Simulation summary

WC predicts that CdZnGe₂O₆ (R3) (constrained to the CdZnHf₂O₆ lattice) has an electron effective mass of 0.12 m_e.
GGA-PBE gives Ruddlesden–Popper Sr₃Ti₂O₇ (-2.4% [110] uniaxial strain, lateral dimensions fixed) an electron effective mass of 0.60 m_e.
GLLB-SC predicts that W₂Mo₂S₅Se₃ (Pm) ([100] axis strained uniaxially by +2.4%) (remark: doubtful) has an electron effective mass of 0.63 m_e.
GLLB-SC gives GaAlAsP (Pm) ([010] axis strained uniaxially by -4.5%) an electron effective mass of 0.32 m_e.
GLLB-SC gives Ti₂Pt₂GeSi (R3m) ((112̄0)-plane biaxial strain: +2%, cell clamped out of plane) (remark: doubtful) an electron effective mass of 0.60 m_e.
mBJ gives MgTiO3 (I4/mcm) (remark: doubtful) an electron effective mass of 1.01 m_e.
r²SCAN predicts that BaSrTi₂O₆ (BST 50/50) (Amm2) has an electron effective mass of 0.68 m_e.
GGA-PBE predicts that Y₆ScInN₈ (P2/m) (+0.5% (001) biaxial strain) has an electron effective mass of 0.24 m_e.
GGA-PBE predicts that ScYO₃ (P6₃/mmc) has an electron effective mass of 0.54 m_e.
DFT-LDA predicts that Ba₂LaAsO₆ (Fm3̄m) has an electron effective mass of 0.54 m_e.
r²SCAN predicts that Sn₂SO₅ (C2/m) has an electron effective mass of 0.66 m_e.
LAK predicts that Ge3Si3N8 (P-6) has an electron effective mass of 0.36 m_e.
GGA-PBEsol predicts that La₄Zr₃O₁₂ (R3̄) has an electron effective mass of 1.47 m_e.
AM05 predicts that Pb₂ZrTiO₆ (lead zirconate titanate 50/50) (R3m) has an electron effective mass of 1.15 m_e.
GGA-PBEsol gives 14H-carborundum (-0.8% (0001) biaxial strain) an electron effective mass of 0.47 m_e. Experiment gives unstrained SiC (α, wurtzite, P63mc) an electron mass of 0.6 m_e.
r2SCAN+rVV10 gives Ba₂TiSnO₆ (P4/mmm) (+2% [001] uniaxial strain, lateral dimensions fixed) an electron effective mass of 0.39 m_e.
GFN1-xTB (tight binding) gives B₂NP (P6̄m2) (at 2 gigapascals) (remark: doubtful: it relaxed to a cell whose proportions differ from the given one's by over 8%) an electron effective mass of 0.85 m_e.
DFT-LDA predicts that Zn3SeTe2 (I-4m2) (+2.4% uniaxial strain along [001]) has an electron effective mass of 0.07 m_e.
GGA-PBEsol gives KThCuS₃ (Cmcm) an electron effective mass of 0.96 m_e.
vdW-DF predicts that RbK₂Mn₂F₇ (I4/mmm) (remark: not the ground state) has an electron effective mass of 2.87 m_e.
DFT-LDA predicts that Mo₄SSe₇ (P3m1) has an electron effective mass of 0.58 m_e.
GGA-PBEsol predicts that MgBi2TiS6 (R3) has an electron effective mass of 1.06 m_e.
DFT-LDA gives SnSiO₄ (P2) an electron effective mass of 0.55 m_e.
GFN1-xTB (tight binding) gives NaAg₄Br₅ (C2/m) (+2.4% (001) biaxial strain) an electron effective mass of 0.53 m_e.
GLLB-SC gives GeSi3O8 (P2/m) (+2% biaxial strain in the (001) plane) an electron effective mass of 0.47 m_e.
GFN1-xTB (tight binding) gives Mo2S3Se (P-3m1) (+1% biaxial strain in the (0001) plane) (remark: doubtful: it relaxed to a cell whose proportions differ from the given one's by over 8%) an electron effective mass of 0.86 m_e.
DFT-LDA gives PbAl₂S₄ (Cccm) (-2% (001) biaxial strain) an electron effective mass of 0.46 m_e.
GGA-PBE predicts that TiSiC₂ (P6₃mc) has an electron effective mass of 0.39 m_e.
GGA-PBEsol predicts that ScGa₂AlO₆ (P6̄m2) has an electron effective mass of 0.28 m_e.
GGA-PBE gives ScGaAlN3 (Imm2) an electron effective mass of 0.51 m_e.
GGA-PBEsol predicts that SnGeSi2O8 (P1) (-2.4% biaxial strain in the (001) plane) has an electron effective mass of 0.60 m_e.
MS2 gives Cu₂GaAlO₄ (C2/m) an electron effective mass of 0.53 m_e.